- polar Pca2_1 Hf0.5Zr0.5O2(001) slab between two RhAl(110) electrodes held at the same potential, 8 cation planes thick, ordered alloy, CsCl-type RhAl strained to fit the film, abrupt single-domain model, polarization counted from cubic fluorite, polarized from bottom to top, with one O moved from the film's outermost layer into the electrode at the bottom interface, one per 79 Å², neutral cell: PBEsol with a finer k-mesh on r2SCAN+rVV10 geometries (remark: not checked against measurements; an electrode reconstructed; an unfinished lab check has two electrodes in the wrong order) energy to move that O into the electrode 1.38 eV
- shorted FeCAP made of (001)-oriented Pca21 Hf0.5Zr0.5O2 and Mo(110) electrodes, 8 cation planes thick, ordered alloy, bcc Mo strained to fit the film, abrupt single-domain model, polarization counted from cubic fluorite, polarized from bottom to top, with one O moved from the film's outermost layer into the electrode at the top interface, one per 79 Å², neutral cell: PBEsol on r2SCAN+rVV10 geometries (remark: not checked against measurements; an unfinished lab check has two electrodes in the wrong order) energy to move that O into the electrode 2.34 eV
- shorted FeCAP made of (001)-oriented Pca21 Hf0.5Zr0.5O2 and Pt(111) electrodes, 8 cation planes thick, ordered alloy, fcc Pt strained to fit the film, abrupt single-domain model, polarization counted from cubic fluorite, polarized from bottom to top, with one O moved from the film's outermost layer into the electrode at the top interface, one per 53 Å², neutral cell: LDA on r2SCAN+rVV10 geometries (remark: not checked against measurements; the electrode is strained by up to 5.7%; an unfinished lab check has two electrodes in the wrong order) energy to move that O into the electrode 3.69 eV